a single Ti adatom on unpassivated W-terminated WC(0001) was studied in transition-state theory on RPBE with r2SCAN+rVV10's prefactor (remark: the same calculation in r2SCAN+rVV10 missed its lab check on barriers; only a scale, as the barrier is under 3 kT), where its jump rate per path along the easiest diffusion direction at 250 °C equals 1.2e+11 s⁻¹ and its jump rate per path along the easiest diffusion direction at 400 °C equals 2.3e+11 s⁻¹.
a Ta monomer on Fe(100) was studied in transition-state theory on RPBE (remark: the same calculation in r2SCAN+rVV10 missed its lab check on barriers), where its jump rate per path along the easiest diffusion direction at 25 °C equals 5100 s⁻¹, its jump rate per path along the easiest diffusion direction at 100 °C equals 260000 s⁻¹, its jump rate per path along the easiest diffusion direction at 250 °C equals 2.2e+07 s⁻¹ and its jump rate per path along the easiest diffusion direction at 400 °C equals 2.6e+08 s⁻¹.
Within transition-state theory on RPBE, a single adsorbed iridium atom on (111)-oriented aluminum strained 3% in biaxial tension (remark: not checked against measurements; the adatom is metastable, as it's lower once it enters or rearranges the surface; it's partly embedded in the top layer; the prefactor is assumed, and may be tenfold off) is found to have a jump rate per path along the easiest diffusion direction at 25 °C of 2000 s⁻¹, a jump rate per path along the easiest diffusion direction at 100 °C of 210000 s⁻¹, a jump rate per path along the easiest diffusion direction at 250 °C of 4.3e+07 s⁻¹ and a jump rate per path along the easiest diffusion direction at 400 °C of 8.8e+08 s⁻¹.
Within transition-state theory on HSE06//r2SCAN+rVV10 with r2SCAN+rVV10's prefactor, V adatom/4H-SiC(0001):H (one H on each outermost Si) (remark: the same calculation in r2SCAN+rVV10 missed its lab check on barriers) is found to have a jump rate per path along the easiest diffusion direction at 25 °C of 7.7e+10 s⁻¹ and a jump rate per path along the easiest diffusion direction at 100 °C of 1.9e+11 s⁻¹.
a single Sb atom adsorbed on monolayer 1T-HfS2 was studied in transition-state theory on rev-vdW-DF2 (remark: the same calculation in r2SCAN+rVV10 missed its lab check on barriers; the prefactor is assumed, and may be tenfold off), where its jump rate per path along the easiest diffusion direction at 25 °C equals 3.3e+09 s⁻¹, its jump rate per path along the easiest diffusion direction at 100 °C equals 1.9e+10 s⁻¹, its jump rate per path along the easiest diffusion direction at 250 °C equals 1.5e+11 s⁻¹ and its jump rate per path along the easiest diffusion direction at 400 °C equals 4.9e+11 s⁻¹.
Within transition-state theory on PBEsol, a single O adatom on Hf(0001) (remark: the same calculation in r2SCAN+rVV10 missed its lab check on barriers) is found to have a jump rate per path along the easiest diffusion direction at 25 °C of 0.044 s⁻¹, a jump rate per path along the easiest diffusion direction at 100 °C of 32 s⁻¹, a jump rate per path along the easiest diffusion direction at 250 °C of 61000 s⁻¹ and a jump rate per path along the easiest diffusion direction at 400 °C of 4e+06 s⁻¹.
a single adatom of Co on Cu(100) with one quarter of its top-layer sites taken by Pb was studied in transition-state theory on RPBE with r2SCAN+rVV10's prefactor (remark: not checked against measurements; the adatom is metastable, as it's lower once it enters or rearranges the surface; the added element's arrangement is assumed), where its jump rate per path along the easiest diffusion direction at 25 °C equals 15000 s⁻¹, its jump rate per path along the easiest diffusion direction at 100 °C equals 720000 s⁻¹, its jump rate per path along the easiest diffusion direction at 250 °C equals 6.1e+07 s⁻¹ and its jump rate per path along the easiest diffusion direction at 400 °C equals 7.1e+08 s⁻¹.
an isolated Au adatom on Co(0001) under 1.5% biaxial compressive strain was studied in transition-state theory on RPBE (remark: not checked against measurements; only a scale, as the barrier is under 3 kT), where its jump rate per path along the easiest diffusion direction at 25 °C equals 7.1e+10 s⁻¹, its jump rate per path along the easiest diffusion direction at 100 °C equals 1.2e+11 s⁻¹, its jump rate per path along the easiest diffusion direction at 250 °C equals 2.1e+11 s⁻¹ and its jump rate per path along the easiest diffusion direction at 400 °C equals 3e+11 s⁻¹.
a Sb monomer on Au(100) was studied in transition-state theory on r2SCAN+rVV10 (remark: this method missed its lab check on barriers), where its jump rate per path along the easiest diffusion direction at 25 °C equals 0.00032 s⁻¹, its jump rate per path along the easiest diffusion direction at 100 °C equals 0.49 s⁻¹, its jump rate per path along the easiest diffusion direction at 250 °C equals 2100 s⁻¹ and its jump rate per path along the easiest diffusion direction at 400 °C equals 210000 s⁻¹.
a Ga adatom on bare InP(110) was studied in transition-state theory on rev-vdW-DF2 with r2SCAN+rVV10's prefactor (remark: the same calculation in r2SCAN+rVV10 missed its lab check on barriers), where its jump rate per path along the easiest diffusion direction at 25 °C equals 3.2e+09 s⁻¹, its jump rate per path along the easiest diffusion direction at 100 °C equals 1.2e+10 s⁻¹ and its jump rate per path along the easiest diffusion direction at 250 °C equals 5e+10 s⁻¹.
Within transition-state theory on r2SCAN+rVV10, a single Ti adatom on monolayer h-BN under 1.5% of biaxial tension (remark: this method missed its lab check on barriers) is found to have a jump rate per path along the easiest diffusion direction at 25 °C of 1.4e+09 s⁻¹, a jump rate per path along the easiest diffusion direction at 100 °C of 7.6e+09 s⁻¹, a jump rate per path along the easiest diffusion direction at 250 °C of 5.2e+10 s⁻¹ and a jump rate per path along the easiest diffusion direction at 400 °C of 1.5e+11 s⁻¹.
a Na monomer on Pt(100) was studied in transition-state theory on r2SCAN+rVV10 (remark: this method missed its lab check on barriers; only a scale, as the barrier is under 3 kT), where its jump rate per path along the easiest diffusion direction at 400 °C equals 1.3e+11 s⁻¹.
a Cl adatom on bare TaC(100) was studied in transition-state theory on RPBE with r2SCAN+rVV10's prefactor (remark: the same calculation in r2SCAN+rVV10 missed its lab check on barriers), where its jump rate per path along the easiest diffusion direction at 25 °C equals 3100 s⁻¹, its jump rate per path along the easiest diffusion direction at 100 °C equals 190000 s⁻¹, its jump rate per path along the easiest diffusion direction at 250 °C equals 2.2e+07 s⁻¹ and its jump rate per path along the easiest diffusion direction at 400 °C equals 3e+08 s⁻¹.
Within transition-state theory on rev-vdW-DF2 with r2SCAN+rVV10's prefactor, a Zn adatom on bare GaAs(110) (remark: the same calculation in r2SCAN+rVV10 missed its lab check on barriers) is found to have a jump rate per path along the easiest diffusion direction at 25 °C of 36000 s⁻¹, a jump rate per path along the easiest diffusion direction at 100 °C of 1.5e+06 s⁻¹, a jump rate per path along the easiest diffusion direction at 250 °C of 1e+08 s⁻¹ and a jump rate per path along the easiest diffusion direction at 400 °C of 1e+09 s⁻¹.
a single W adatom on one layer of pseudomorphic Pt on Ir(111) was studied in transition-state theory on r2SCAN+rVV10 (remark: not checked against measurements; the added element's arrangement is assumed; the prefactor is assumed, and may be tenfold off), where its jump rate per path along the easiest diffusion direction at 25 °C equals 6.4e+07 s⁻¹, its jump rate per path along the easiest diffusion direction at 100 °C equals 8.1e+08 s⁻¹, its jump rate per path along the easiest diffusion direction at 250 °C equals 1.6e+10 s⁻¹ and its jump rate per path along the easiest diffusion direction at 400 °C equals 8.7e+10 s⁻¹.
Within transition-state theory on rev-vdW-DF2 with r2SCAN+rVV10's prefactor, a single Sb atom adsorbed on monolayer 1T-SnS2 (remark: the same calculation in r2SCAN+rVV10 missed its lab check on barriers) is found to have a jump rate per path along the easiest diffusion direction at 25 °C of 4e+09 s⁻¹, a jump rate per path along the easiest diffusion direction at 100 °C of 1.9e+10 s⁻¹, a jump rate per path along the easiest diffusion direction at 250 °C of 1.1e+11 s⁻¹ and a jump rate per path along the easiest diffusion direction at 400 °C of 3e+11 s⁻¹.
a single In adatom on clean Ge(100)-p(2×2) with buckled dimers was studied in transition-state theory on HSE06//r2SCAN+rVV10 with r2SCAN+rVV10's prefactor (remark: the same calculation in r2SCAN+rVV10 missed its lab check on barriers; may depend on the cell and k-mesh; the prefactor is assumed, and may be tenfold off), where its jump rate per path along the easiest diffusion direction at 25 °C equals 3e+09 s⁻¹, its jump rate per path along the easiest diffusion direction at 100 °C equals 1.1e+10 s⁻¹ and its jump rate per path along the easiest diffusion direction at 250 °C equals 5.3e+10 s⁻¹.
a Na monomer on Mo(100) was studied in transition-state theory on RPBE with PBEsol's prefactor (remark: the same calculation in r2SCAN+rVV10 missed its lab check on barriers), where its jump rate per path along the easiest diffusion direction at 25 °C equals 2.5e+10 s⁻¹ and its jump rate per path along the easiest diffusion direction at 100 °C equals 6e+10 s⁻¹.
a Sn monomer on Re(0001) was studied in transition-state theory on PBEsol with r2SCAN+rVV10's prefactor (remark: the same calculation in r2SCAN+rVV10 missed its lab check on barriers; only a scale, as the barrier is under 3 kT), where its jump rate per path along the easiest diffusion direction at 250 °C equals 1.1e+11 s⁻¹ and its jump rate per path along the easiest diffusion direction at 400 °C equals 1.9e+11 s⁻¹.
Within transition-state theory on PBEsol, an isolated Cu adatom on Ru(0001) covered with 0.25 ML of N (remark: not checked against measurements; the added element's arrangement is assumed; the prefactor is assumed, and may be tenfold off; only a scale, as the barrier is under 3 kT) is found to have a jump rate per path along the easiest diffusion direction at 400 °C of 8.9e+11 s⁻¹.
Within transition-state theory on PBEsol, an isolated W adatom on Rh(111) under 3% biaxial compressive strain (remark: not checked against measurements) is found to have a jump rate per path along the easiest diffusion direction at 25 °C of 1.7e+06 s⁻¹, a jump rate per path along the easiest diffusion direction at 100 °C of 3.1e+07 s⁻¹, a jump rate per path along the easiest diffusion direction at 250 °C of 8.3e+08 s⁻¹ and a jump rate per path along the easiest diffusion direction at 400 °C of 5.2e+09 s⁻¹.
Within transition-state theory on rev-vdW-DF2 with r2SCAN+rVV10's prefactor, a single F adatom on bare CoSi2(111), ending in a Si-Co-Si trilayer (remark: the same calculation in r2SCAN+rVV10 missed its lab check on barriers) is found to have a jump rate per path along the easiest diffusion direction at 25 °C of 1.4e-06 s⁻¹, a jump rate per path along the easiest diffusion direction at 100 °C of 0.0074 s⁻¹, a jump rate per path along the easiest diffusion direction at 250 °C of 130 s⁻¹ and a jump rate per path along the easiest diffusion direction at 400 °C of 30000 s⁻¹.
an Ag monomer on Ta(100) was studied in transition-state theory on r2SCAN+rVV10 (remark: this method missed its lab check on barriers), where its jump rate per path along the easiest diffusion direction at 25 °C equals 1700 s⁻¹, its jump rate per path along the easiest diffusion direction at 100 °C equals 110000 s⁻¹, its jump rate per path along the easiest diffusion direction at 250 °C equals 1.3e+07 s⁻¹ and its jump rate per path along the easiest diffusion direction at 400 °C equals 1.8e+08 s⁻¹.
Within transition-state theory on RPBE, a single Na adatom on Ti(0001) (remark: the same calculation in r2SCAN+rVV10 missed its lab check on barriers; a barrier under about 0.01 eV isn't resolved; the prefactor is assumed, and may be tenfold off; only a scale, as the barrier is under 3 kT) is found to have a jump rate per path along the easiest diffusion direction at 25 °C of 4.4e+12 s⁻¹, a jump rate per path along the easiest diffusion direction at 100 °C of 5.9e+12 s⁻¹, a jump rate per path along the easiest diffusion direction at 250 °C of 8.9e+12 s⁻¹ and a jump rate per path along the easiest diffusion direction at 400 °C of 1.2e+13 s⁻¹.
Within transition-state theory on HSE06//r2SCAN+rVV10 with r2SCAN+rVV10's prefactor, one W adatom on monolayer WSe2 stretched biaxially by 1.5% (remark: the same calculation in r2SCAN+rVV10 missed its lab check on barriers; the adatom is metastable, as it's lower once it enters or rearranges the surface) is found to have a jump rate per path along the easiest diffusion direction at 25 °C of 4.7e+09 s⁻¹, a jump rate per path along the easiest diffusion direction at 100 °C of 1.9e+10 s⁻¹, a jump rate per path along the easiest diffusion direction at 250 °C of 9.4e+10 s⁻¹ and a jump rate per path along the easiest diffusion direction at 400 °C of 2.3e+11 s⁻¹.
Within transition-state theory on r2SCAN+rVV10, a lone titanium adatom on monolayer MoTe2 (remark: this method missed its lab check on barriers) is found to have a jump rate per path along the easiest diffusion direction at 25 °C of 2.1e+06 s⁻¹, a jump rate per path along the easiest diffusion direction at 100 °C of 4.1e+07 s⁻¹, a jump rate per path along the easiest diffusion direction at 250 °C of 1.2e+09 s⁻¹ and a jump rate per path along the easiest diffusion direction at 400 °C of 7.9e+09 s⁻¹.
Within transition-state theory on r2SCAN+rVV10, one Ga adatom on Si(111):F (one F on each surface Si) (remark: this method missed its lab check on barriers; may depend on the cell and k-mesh; an idealized termination) is found to have a jump rate per path along the easiest diffusion direction at 25 °C of 2.3e+10 s⁻¹ and a jump rate per path along the easiest diffusion direction at 100 °C of 5.3e+10 s⁻¹.
Within transition-state theory on RPBE with r2SCAN+rVV10's prefactor, a Ni monomer on Mg(0001) (remark: the same calculation in r2SCAN+rVV10 missed its lab check on barriers; the adatom is metastable, as it's lower once it enters or rearranges the surface; only a scale, as the barrier is under 3 kT) is found to have a jump rate per path along the easiest diffusion direction at 25 °C of 2.1e+11 s⁻¹, a jump rate per path along the easiest diffusion direction at 100 °C of 3.5e+11 s⁻¹, a jump rate per path along the easiest diffusion direction at 250 °C of 6.1e+11 s⁻¹ and a jump rate per path along the easiest diffusion direction at 400 °C of 8.4e+11 s⁻¹.
an individual Al adatom on a bare (-111)-oriented monoclinic ZrO2 substrate was studied in transition-state theory on rev-vdW-DF2 with r2SCAN+rVV10's prefactor (remark: the same calculation in r2SCAN+rVV10 missed its lab check on barriers), where its jump rate per path along the easiest diffusion direction at 25 °C equals 0.24 s⁻¹, its jump rate per path along the easiest diffusion direction at 100 °C equals 130 s⁻¹, its jump rate per path along the easiest diffusion direction at 250 °C equals 180000 s⁻¹ and its jump rate per path along the easiest diffusion direction at 400 °C equals 1e+07 s⁻¹.
an isolated V atom on TiN(111) capped with a complete layer of O on the lattice sites of the next N layer was studied in transition-state theory on rev-vdW-DF2 with r2SCAN+rVV10's prefactor (remark: the same calculation in r2SCAN+rVV10 missed its lab check on barriers; functionals disagree on its spin; an idealized termination), where its jump rate per path along the easiest diffusion direction at 25 °C equals 2.4e-05 s⁻¹, its jump rate per path along the easiest diffusion direction at 100 °C equals 0.074 s⁻¹, its jump rate per path along the easiest diffusion direction at 250 °C equals 700 s⁻¹ and its jump rate per path along the easiest diffusion direction at 400 °C equals 110000 s⁻¹.
a single Zn atom adsorbed on monolayer 1T-ZrS2 was studied in transition-state theory on HSE06//r2SCAN+rVV10 with r2SCAN+rVV10's prefactor (remark: the same calculation in r2SCAN+rVV10 missed its lab check on barriers; the program warned about an electronic state; may depend on the cell and k-mesh; only a scale, as the barrier is under 3 kT), where its jump rate per path along the easiest diffusion direction at 250 °C equals 9.8e+11 s⁻¹ and its jump rate per path along the easiest diffusion direction at 400 °C equals 1.6e+12 s⁻¹.
Within transition-state theory on HSE06//r2SCAN+rVV10 with r2SCAN+rVV10's prefactor, a Nb adatom on bare AlN(10-10) (remark: the same calculation in r2SCAN+rVV10 missed its lab check on barriers; assumes that the spin changes freely along the path; functionals disagree on its spin) is found to have a jump rate per path along the easiest diffusion direction at 25 °C of 10 s⁻¹, a jump rate per path along the easiest diffusion direction at 100 °C of 2100 s⁻¹, a jump rate per path along the easiest diffusion direction at 250 °C of 890000 s⁻¹ and a jump rate per path along the easiest diffusion direction at 400 °C of 2.6e+07 s⁻¹.